In₂S₃ (I4₁md) was studied in r2SCAN+rVV10, where its hydrostatic piezoelectric coefficient equals 3.2 pC/N, its least principal strain coefficient in a field along the polar axis equals -4.4 pC/N, its largest piezoelectric shear coefficient equals 13.0 pC/N and its largest coupling of a shear thickness vibration equals 3.5 %.

Within r2SCAN meta-GGA, In2TeO6 (P321) is found to have a hydrostatic piezoelectric coefficient of 0.0 pC/N, a largest piezoelectric shear coefficient of 2.5 pC/N and a largest coupling of a shear thickness vibration of 0.4 %.

CaZrO3 (R3c) was studied in r2SCAN meta-GGA, where its hydrostatic piezoelectric coefficient equals 6.3 pC/N, its least principal strain coefficient in a field along the polar axis equals -2.8 pC/N, its largest piezoelectric shear coefficient equals 16.7 pC/N and its largest coupling of a shear thickness vibration equals 9.5 %.

Within r2SCAN+rVV10, ZnTe (F-43m) is found to have a hydrostatic piezoelectric coefficient of 0.0 pC/N, a largest piezoelectric shear coefficient of 1.62 pC/N and a largest coupling of a shear thickness vibration of 0.1 %.

Within r2SCAN meta-GGA, Mg3MoN4 (Pmn21) is found to have a hydrostatic piezoelectric coefficient of 3.7 pC/N, a least principal strain coefficient in a field along the polar axis of -6.1 pC/N, a largest piezoelectric shear coefficient of 17.0 pC/N and a largest coupling of a shear thickness vibration of 12.8 %.

ordered Mg₀.₄Zn₀.₆Se₀.₂S₀.₈ (I-4m2) was studied in r2SCAN meta-GGA, where its hydrostatic piezoelectric coefficient equals 0.0 pC/N, its largest piezoelectric shear coefficient equals 7.4 pC/N, its largest coupling of a shear thickness vibration equals 2.6 % and its sensing figure of a clamped film equals 3.7 GV/m.

CoAl₃O₆ (R3) was studied in r2SCAN meta-GGA, where its hydrostatic piezoelectric coefficient equals 0.51 pC/N, its least principal strain coefficient in a field along the polar axis equals -0.4 pC/N, its largest piezoelectric shear coefficient equals 1.5 pC/N and its largest coupling of a shear thickness vibration equals 0.4 %.

Within r2SCAN+rVV10, ordered Hg₀.₂₅Zn₀.₇₅Te (Pmn2₁) is found to have a hydrostatic piezoelectric coefficient of 1.0 pC/N, a least principal strain coefficient in a field along the polar axis of 0.1 pC/N, a largest piezoelectric shear coefficient of 2.3 pC/N and a largest coupling of a shear thickness vibration of 0.1 %.

Within r2SCAN meta-GGA, MgZn₂O₃ (Imm2) is found to have a hydrostatic piezoelectric coefficient of 0.2 pC/N, a least principal strain coefficient in a field along the polar axis of -5.4 pC/N, a largest piezoelectric shear coefficient of 11.2 pC/N and a largest coupling of a shear thickness vibration of 11.9 %.

ordered Ga₀.₅Al₀.₅Sb (R3m) was studied in r2SCAN meta-GGA, where its hydrostatic piezoelectric coefficient equals 0.0 pC/N, its least principal strain coefficient in a field along the polar axis equals -1.1 pC/N, its largest piezoelectric shear coefficient equals 4.4 pC/N and its largest coupling of a shear thickness vibration equals 0.6 %.